Computed values

## the aqueous cleavage of the Si-Ge bond of SiH2(OH)-GeH3 (a cluster model of SiGe) by OH⁻ with N(CH3)4⁺, 3 further explicit waters, etchant at 1 mol/L, its parts already together, associative path
ωB97M-V/SMD//B3LYP-D4 results
remark: this method missed its lab check
electronic energy of the reactant complex relative to the isolated reactants: -81.7 kJ mol⁻¹
relative electronic energy of TS1 (Si–O formation and H transfer, separated reactants set to zero): -26.9 kJ mol⁻¹
relative electronic energy of the first intermediate (adduct, separated reactants = 0): -65.3 kJ mol⁻¹
electronic energy of TS2 (Si-Ge bond cleavage) relative to the separated reactants: -66.1 kJ mol⁻¹
E_elec rel. to isolated reactants (2nd intermediate, bond broken, new group on centre): -103.8 kJ mol⁻¹
ΔEel of the H-transfer transition state TS3 vs. separated reactants: -74.1 kJ mol⁻¹

## oxidation of the Si-Si bond in the SiH₃-SiH₃ cluster (a model for silicon) by H₂O₂ in aqueous medium, 6 further explicit waters, etchant at 1 mol/L, multistep oxidation
ωB97M-V/SMD//B3LYP-D4 results
remark: this method missed its lab check
electronic energy of the reactant complex relative to the isolated reactants: -19.2 kJ mol⁻¹
relative electronic energy of TS1 (Si–O formation and 2 H transfers, separated reactants taken as zero): 55.2 kJ mol⁻¹
adduct-intermediate electronic energy measured from the reactants at infinite separation: 42.0 kJ mol⁻¹
electronic energy of the second transition state relative to the separated reactants (Si-O forms, Si-Si breaks, O-O breaks and 2 H transfers): 83.0 kJ/mol
electronic energy change from the isolated reactants to the product complex: -524.5 kJ mol⁻¹

## H₂O₂-induced oxidation in water of the Ga–P linkage in a Ga(OH)₂(H₂O)–PH₂ cluster representing GaP, 6 further explicit waters, etchant at 1 mol/L, multistep oxidation
ωB97M-V/SMD//B3LYP-D4 results
remark: this method missed its lab check; includes the metal's uptake of water; the metal may hold too few waters
electronic energy of the reactant complex relative to the isolated reactants: -67.8 kJ mol⁻¹
ΔE_elec of TS1 (Ga-O formation) vs. separated reactants: -12.2 kJ mol⁻¹
ΔE_elec of Int1 (incoming non-aqua ligand coordinated to the metal, bond not yet cleaved) relative to infinitely separated reactants: -71.4 kJ mol⁻¹
Eel(TS2, H transfer) − Eel(separated reactants): 19.4 kJ mol⁻¹
electronic energy ΔE of intermediate 2 measured from the isolated reactants, with the bond retained and a new non-aqua ligand on the metal: -49.0 kJ mol⁻¹
electronic energy change from the isolated reactants to the product complex: -416.3 kJ mol⁻¹

## HF₂⁻-induced splitting of SiF₃-OSiH₃ (SiO₂ model cluster) at its Si–O bond under aqueous conditions, 4 further explicit waters, etchant at 1 mol/L, associative path
ωB97M-V/SMD//B3LYP-D4 results
remark: this method missed its lab check
electronic energy of the reactant complex relative to the isolated reactants: -33.5 kJ mol⁻¹
relative electronic energy of TS1 (Si–F formation and H transfer, separated reactants set to zero): -27.6 kJ mol⁻¹
relative electronic energy of the first intermediate (adduct, separated reactants = 0): -84.5 kJ mol⁻¹
electronic energy of the second transition state relative to the separated reactants (Si-F forms and 3 H transfers): -60.4 kJ/mol
electronic energy of the addition intermediate Int2 relative to the separated-reactant asymptote: -117.7 kJ mol⁻¹
ΔE(TS3, Si–O cleavage) relative to isolated reactants: -88.6 kJ mol⁻¹

## aqueous-phase hydrolysis of the Ge-O linkage by H₃O⁺ in the Ge(OH)₃-OGe(OH)₃ cluster representing GeO₂, 1 further explicit water, etchant at 1 mol/L, associative path
ωB97M-V/SMD//B3LYP-D4 results
remark: this method missed its lab check; with so few waters the separated reactants lie too high, so the etchant seems too reactive
electronic energy of the reactant complex relative to the isolated reactants: -57.7 kJ mol⁻¹
ΔE_elec of TS1 (Ge-O formation) vs. separated reactants: -34.0 kJ mol⁻¹
relative electronic energy of the first intermediate (adduct, separated reactants = 0): -38.9 kJ mol⁻¹
Eel(TS2, H transfer) − Eel(separated reactants): -18.3 kJ mol⁻¹
electronic energy of the addition intermediate Int2 relative to the separated-reactant asymptote: -26.4 kJ mol⁻¹
TS3 electronic energy referenced to the free reactants (Ge-O bond-breaking and H-transfer step): -9.8 kJ mol⁻¹

## the aqueous cleavage of the Sn-O bond of Sn(OH)3-OZn(OH)(H2O)2 (a cluster model of an oxide of In, Ga, Zn or Sn, such as IGZO or ITO) by oxalic acid, 3 further explicit waters, etchant at 1 mol/L, a path on which the metal first binds the new group
ωB97M-V/SMD//B3LYP-D4 results
remark: this method missed its lab check; includes the metal's uptake of water; the metal may hold too few waters; forms with a further bridge, which can be much lower, were left out
electronic energy of the reactant complex relative to the isolated reactants: -211.4 kJ mol⁻¹
ΔE_elec of TS1 (Sn-O formation) vs. separated reactants: -195.3 kJ mol⁻¹
ΔE_elec of Int1 (incoming non-aqua ligand coordinated to the metal, bond not yet cleaved) relative to infinitely separated reactants: -228.0 kJ mol⁻¹
ΔE‡_elec (separated reactants → TS2, Sn–O bond formation): -213.5 kJ mol⁻¹
electronic energy ΔE of intermediate 2 measured from the isolated reactants, with the bond retained and a new non-aqua ligand on the metal: -268.0 kJ mol⁻¹
electronic energy of the third transition state relative to the separated reactants (Sn-O forms, Sn-O breaks and H transfer): -178.8 kJ/mol

## the aqueous cleavage of the Si-O bond of Si(OH)2-O in the ring Si(OH)2O(SiH2O)4 (a cluster model of SiO2) by two HF, 3 further explicit waters, etchant at 1 mol/L, its parts already together, associative path
ωB97M-V/SMD//B3LYP-D4 results
remark: this method missed its lab check
electronic energy of the reactant complex relative to the isolated reactants: -39.6 kJ mol⁻¹
relative electronic energy of TS1 (Si–F formation and 2 H transfers, separated reactants taken as zero): -18.7 kJ mol⁻¹
relative electronic energy of the first intermediate (adduct, separated reactants = 0): -36.0 kJ mol⁻¹
Eel(TS2, H transfer) − Eel(separated reactants): -30.0 kJ mol⁻¹
electronic energy of the addition intermediate Int2 relative to the separated-reactant asymptote: -32.1 kJ mol⁻¹
electronic energy change from the isolated reactants to the product complex: -56.7 kJ mol⁻¹

## Ti–O bond cleavage by H₃PO₄ in the titanium silicate cluster model TiF₃-OSi(OH)₃ in aqueous solution, 3 further explicit waters, etchant at 1 mol/L, a path on which the metal first binds the new group
ωB97M-V/SMD//B3LYP-D4 results
remark: this method missed its lab check; includes the metal's uptake of water; the metal may hold too few waters; forms with a further bridge, which can be much lower, were left out
electronic energy of the reactant complex relative to the isolated reactants: -117.7 kJ mol⁻¹
ΔE_elec of TS1 (Ti-O formation) vs. separated reactants: -81.4 kJ mol⁻¹
ΔE_elec of Int1 (incoming non-aqua ligand coordinated to the metal, bond not yet cleaved) relative to infinitely separated reactants: -126.6 kJ mol⁻¹
Eel(TS2, H transfer) − Eel(separated reactants): -101.8 kJ mol⁻¹
electronic energy ΔE of intermediate 2 measured from the isolated reactants, with the bond retained and a new non-aqua ligand on the metal: -114.5 kJ mol⁻¹
ΔE(TS3, Ti–O cleavage) relative to isolated reactants: -76.4 kJ mol⁻¹

## NH₃-assisted hydrolysis of the Si–Ge bond in the SiGe cluster model SiH(OH)₂-GeH₃ in aqueous solution, 3 further explicit waters, etchant at 1 mol/L, associative path
ωB97M-V/SMD//B3LYP-D4 results
remark: this method missed its lab check
electronic energy of the reactant complex relative to the isolated reactants: -47.4 kJ mol⁻¹
relative electronic energy of TS1 (Si–O formation and H transfer, separated reactants set to zero): -9.7 kJ mol⁻¹
relative electronic energy of the first intermediate (adduct, separated reactants = 0): -35.7 kJ mol⁻¹
electronic energy of TS2 (Si-Ge bond cleavage) relative to the separated reactants: -30.2 kJ mol⁻¹
E_elec rel. to isolated reactants (2nd intermediate, bond broken, new group on centre): -76.3 kJ mol⁻¹
ΔEel of the H-transfer transition state TS3 vs. separated reactants: -44.4 kJ mol⁻¹

## Ge(OH)F₂-SiH₃ + CH3C(O)OOH reaction in water (Ge-Si bond oxidation, cluster model of SiGe), 3 further explicit waters, etchant at 1 mol/L, multistep oxidation
ωB97M-V/SMD//B3LYP-D4 results
remark: this method missed its lab check
electronic energy of the reactant complex relative to the isolated reactants: -39.8 kJ mol⁻¹
electronic energy of the first intermediate relative to the separated reactants (with the bond broken and nothing in its place): -73.3 kJ/mol
electronic energy of the second saddle point (2 H transferred) relative to the separated-reactant asymptote: -68.9 kJ mol⁻¹
electronic energy of the second intermediate relative to the separated reactants (with the bond broken and nothing in its place): -94.3 kJ/mol
electronic energy of the third transition state relative to the separated reactants (2 Ge-O bonds form, O-O breaks and H transfer): -31.4 kJ/mol
electronic energy change from the isolated reactants to the product complex: -501.4 kJ mol⁻¹

## the aqueous oxidation of the Si-Ge bond of SiH3-GeH3 (a cluster model of SiGe) by peracetic acid with HF, 3 further explicit waters, etchant at 1 mol/L, its parts already together, one-step oxidation
ωB97M-V/SMD//B3LYP-D4 results
remark: this method missed its lab check
electronic energy of the reactant complex relative to the isolated reactants: -21.3 kJ mol⁻¹
electronic energy of the transition state relative to the separated reactants (Si-O forms, Ge-O forms, Si-Ge breaks, O-O breaks and 2 H transfers): 69.9 kJ/mol
electronic energy change from the isolated reactants to the product complex: -461.6 kJ mol⁻¹

## aqueous wet-etch step in which water, with help from NH₃, breaks the Si-O bond of the low-k OSG model Si(CH₃)(OH)₂-OSi(OH)₃, 3 further explicit waters, etchant at 1 mol/L, associative path
ωB97M-V/SMD//B3LYP-D4 results
remark: this method missed its lab check
electronic energy of the reactant complex relative to the isolated reactants: -78.9 kJ mol⁻¹
ΔE_elec of TS1 (Si-O formation) vs. separated reactants: -14.8 kJ mol⁻¹
adduct-intermediate electronic energy measured from the reactants at infinite separation: -30.1 kJ mol⁻¹
electronic energy of TS2 (Si-O bond cleavage) relative to the separated reactants: -12.3 kJ mol⁻¹
electronic energy change from the isolated reactants to the product complex: -54.6 kJ mol⁻¹

## the aqueous oxidation of the Si-Sb bond of SiH2(OH)-SbH2 (a cluster model of antimony-doped silicon) by H2O2 with HF, 3 further explicit waters, etchant at 1 mol/L, its parts already together, one-step oxidation
ωB97M-V/SMD//B3LYP-D4 results
remark: this method missed its lab check
electronic energy of the reactant complex relative to the isolated reactants: -31.3 kJ mol⁻¹
electronic energy of the transition state relative to the separated reactants (Si-O forms, Sb-O forms, Si-Sb breaks, O-O breaks and 3 H transfers): 34.5 kJ/mol
electronic energy change from the isolated reactants to the product complex: -489.3 kJ mol⁻¹

## Ge–O bond cleavage in Ge(OH)F₂-OSiH₃ (a cluster model of SiGe oxide) by HCl in aqueous solution, 3 further explicit waters, etchant at 1 mol/L, its parts already together, associative path
ωB97M-V/SMD//B3LYP-D4 results
remark: this method missed its lab check
electronic energy of the reactant complex relative to the isolated reactants: -37.2 kJ mol⁻¹
ΔE_elec of TS1 (Ge-Cl formation) vs. separated reactants: -34.6 kJ mol⁻¹
relative electronic energy of the first intermediate (adduct, separated reactants = 0): -78.3 kJ mol⁻¹
ΔEel of the second saddle point vs. separated reactants, Ge-O forms and H transfer: -47.1 kJ mol⁻¹
electronic energy of the addition intermediate Int2 relative to the separated-reactant asymptote: -89.2 kJ mol⁻¹
E_rel of TS3 (2 H transfers, electronic energy, zero at isolated reactants): -59.1 kJ mol⁻¹

## neutral Si–O bond hydrolysis in Si(OH)₂F–OSi(OH)₃ (SiO₂ cluster model) in water, 2 further explicit waters, in pure water, associative path
ωB97M-V/SMD//B3LYP-D4 results
remark: this method missed its lab check
electronic energy of the reactant complex relative to the isolated reactants: -65.7 kJ mol⁻¹
ΔE_elec of TS1 (Si-O formation) vs. separated reactants: -39.0 kJ mol⁻¹
relative electronic energy of the first intermediate (adduct, separated reactants = 0): -43.4 kJ mol⁻¹
Eel(TS2, H transfer) − Eel(separated reactants): -11.2 kJ mol⁻¹
electronic energy of the addition intermediate Int2 relative to the separated-reactant asymptote: -18.1 kJ mol⁻¹
ΔEel of the H-transfer transition state TS3 vs. separated reactants: -10.4 kJ mol⁻¹

## the aqueous cleavage of the Ge-O bond of GeH2(SiH3)-OH (a cluster model of SiGe) by water, 3 further explicit waters, in pure water, associative path
ωB97M-V/SMD//B3LYP-D4 results
remark: this method missed its lab check
electronic energy of the reactant complex relative to the isolated reactants: -28.2 kJ mol⁻¹
relative electronic energy of TS1 (Ge–O formation and 2 H transfers, separated reactants taken as zero): 61.3 kJ mol⁻¹
adduct-intermediate electronic energy measured from the reactants at infinite separation: 62.3 kJ mol⁻¹
electronic energy of TS2 (Ge–O bond cleavage and 2 H transfers) relative to separated reactants: 61.5 kJ mol⁻¹
electronic energy change from the isolated reactants to the product complex: -28.9 kJ mol⁻¹

## splitting of the SiH-Si bond by OH⁻ at a (111)-type corner atom of a water-solvated ten-atom silicon cage with dangling bonds saturated by hydrogen, 3 further explicit waters, etchant at 1 mol/L, associative path
ωB97M-V/SMD//B3LYP-D4 results
remark: this method missed its lab check
electronic energy of the reactant complex relative to the isolated reactants: -24.0 kJ mol⁻¹
ΔE_elec of TS1 (Si-O formation) vs. separated reactants: -10.1 kJ mol⁻¹
relative electronic energy of the first intermediate (adduct, separated reactants = 0): -44.3 kJ mol⁻¹
E_elec rel. to isolated reactants (2nd intermediate, bond broken, new group on centre): -45.8 kJ mol⁻¹
ΔEel of the H-transfer transition state TS3 vs. separated reactants: -1.1 kJ mol⁻¹
electronic energy change from the isolated reactants to the product complex: -102.4 kJ mol⁻¹

## the aqueous cleavage of the Ti-N bond of TiF3-NHTi(OH)3 (a cluster model of the oxidised surface of a nitride of Ti) by H3PO4, 3 further explicit waters, etchant at 1 mol/L, a path on which the metal first binds the new group
ωB97M-V/SMD//B3LYP-D4 results
remark: this method missed its lab check; includes the metal's uptake of water; the metal may hold too few waters; forms with a further bridge, which can be much lower, were left out
electronic energy of the reactant complex relative to the isolated reactants: -186.6 kJ mol⁻¹
ΔE_elec of TS1 (Ti-O formation) vs. separated reactants: -158.6 kJ mol⁻¹
ΔE_elec (separated reactants → INT, bond intact, new metal-bound group other than H2O): -211.3 kJ mol⁻¹
electronic energy change from the isolated reactants to the product complex: -267.5 kJ mol⁻¹

## the aqueous cleavage of the Ge-Ge bond of GeH2(OH)-GeH3 (a cluster model of germanium) by water (helped by H3PO4), 3 further explicit waters, etchant at 1 mol/L, direct path with no adduct
ωB97M-V/SMD//B3LYP-D4 results
remark: this method missed its lab check
electronic energy of the reactant complex relative to the isolated reactants: -47.7 kJ mol⁻¹
electronic energy of the first transition state relative to the separated reactants (Ge-O forms, Ge-Ge breaks and H transfer): 102.8 kJ/mol
electronic energy ΔE of the intermediate (scissile bond broken, incoming group attached to the center) with respect to the free reactants: 85.2 kJ mol⁻¹
Eel(TS2, H transfer) − Eel(separated reactants): 86.0 kJ mol⁻¹
electronic energy change from the isolated reactants to the product complex: -35.0 kJ mol⁻¹

## rupture of the Si–N linkage of Si(NH₂)(OH)₂-N(SiH₃)₂, a molecular model of silicon nitride, by HF together with HCl in aqueous medium, 3 further explicit waters, etchant at 1 mol/L, its parts already together, associative path
ωB97M-V/SMD//B3LYP-D4 results
remark: this method missed its lab check
electronic energy of the reactant complex relative to the isolated reactants: -103.8 kJ mol⁻¹
ΔE_elec of TS1 (Si-F formation) vs. separated reactants: -83.0 kJ mol⁻¹
relative electronic energy of the first intermediate (adduct, separated reactants = 0): -131.1 kJ mol⁻¹
Eel(TS2, H transfer) − Eel(separated reactants): -103.5 kJ mol⁻¹
electronic energy of the addition intermediate Int2 relative to the separated-reactant asymptote: -143.0 kJ mol⁻¹
ΔE(TS3, Si–N cleavage) relative to isolated reactants: -124.9 kJ mol⁻¹

## Si(OH)₃–CH₃ + F⁻(aq) (Si–C cleavage, low-k OSG cluster model), 1 further explicit water, etchant at 1 mol/L, associative path
ωB97M-V/SMD//B3LYP-D4 results
remark: this method missed its lab check; with so few waters the separated reactants lie too high, so the etchant seems too reactive
electronic energy of the reactant complex relative to the isolated reactants: -58.9 kJ mol⁻¹
ΔE_elec of TS1 (Si-F formation) vs. separated reactants: -34.0 kJ mol⁻¹
adduct-intermediate electronic energy measured from the reactants at infinite separation: -42.2 kJ mol⁻¹
electronic energy of TS2 (Si–C bond cleavage and 2 H transfers) relative to separated reactants: 78.3 kJ mol⁻¹
electronic energy change from the isolated reactants to the product complex: -142.9 kJ mol⁻¹

## aqueous cleavage of the Si-O bond of SiF-O at a corner of the prism Si6O9, on the edge between its two triangles, whose other corners bear H (a cluster model of SiO2) by acid hydrolysis with H3O⁺, 3 further explicit waters, etchant at 1 mol/L, associative path
ωB97M-V/SMD//B3LYP-D4 results
remark: this method missed its lab check; probably too high, as the hydronium must stay beside the bond
electronic energy of the reactant complex relative to the isolated reactants: -24.0 kJ mol⁻¹
ΔE_elec of TS1 (Si-O formation) vs. separated reactants: -3.2 kJ mol⁻¹
relative electronic energy of the first intermediate (adduct, separated reactants = 0): -9.8 kJ mol⁻¹
ΔE‡_elec (separated reactants → TS2, Si–O bond formation): 27.7 kJ mol⁻¹
electronic energy of the addition intermediate Int2 relative to the separated-reactant asymptote: 6.8 kJ mol⁻¹
ΔEel of the H-transfer transition state TS3 vs. separated reactants: 26.4 kJ mol⁻¹

## Si-Si scission by OH⁻(aq) (Si model cluster: Si(SiH₃)F₂-SiH₃), 4 further explicit waters, etchant at 1 mol/L, associative path
ωB97M-V/SMD//B3LYP-D4 results
remark: this method missed its lab check
electronic energy of the reactant complex relative to the isolated reactants: -40.9 kJ mol⁻¹
relative electronic energy of TS1 (Si–O formation and 2 H transfers, separated reactants taken as zero): -26.9 kJ mol⁻¹
adduct-intermediate electronic energy measured from the reactants at infinite separation: -129.8 kJ mol⁻¹
relative electronic energy of TS2 (Si-Si breaking and H transfer) vs. separated reactants: -77.8 kJ mol⁻¹
electronic energy change from the isolated reactants to the product complex: -238.3 kJ mol⁻¹

## breaking of the Si–C bond in Si(OH)₂F-CH₂SiH₃ (model cluster for SiC or SiCO) by aqueous H₃PO₄, 3 further explicit waters, etchant at 1 mol/L, associative path
ωB97M-V/SMD//B3LYP-D4 results
remark: this method missed its lab check
electronic energy of the reactant complex relative to the isolated reactants: -42.4 kJ mol⁻¹
ΔE_elec of TS1 (Si-O formation) vs. separated reactants: -28.0 kJ mol⁻¹
adduct-intermediate electronic energy measured from the reactants at infinite separation: -29.9 kJ mol⁻¹
electronic energy of TS2 (Si–C bond cleavage and 2 H transfers) relative to separated reactants: 99.1 kJ mol⁻¹
electronic energy change from the isolated reactants to the product complex: -115.1 kJ mol⁻¹